Al₂AsP (P3m1), neutral P monovacancy, 36-atom cell; PBE+D3(BJ) (remark: doubtful); total magnetic moment per cell 0.250 μB; largest local magnetic moment (spin contribution) 0.066 μB
Nb₂CN (P6̄m2), (112̄0) surface plane, 8.9 Å film; DFT (PBE) (remark: doubtful: it includes the strain energy of another functional's geometry); E_surf 2.69 J m⁻²
Sb₆Te₅Se (P3m1); DFT (LDA); cell volume per atom 30.2 Å³ per atom
rucklidgeite (Bi₂PbTe₄) (R3̄m), two-dimensional (2D) nanosheet, 1 layer; DFT (r2SCAN); VBM depth below vacuum 5.61 eV
FeMnKAs₂ (Cmme); DFT (PBEsol); cell volume per atom 19.1 Å³ per atom
Al₂TeS, two-dimensional (2D) nanosheet; DFT (PBEsol); calculated bandgap 0.94 eV
AlAgCl₄ (C2/m); HSE06@PBE; calculated direct gap E_g,dir 4.713 eV
Al2TeSe (R3m), sheet, 1 layer; r2SCAN+rVV10 (remark: doubtful); VBM depth below vacuum 5.45 eV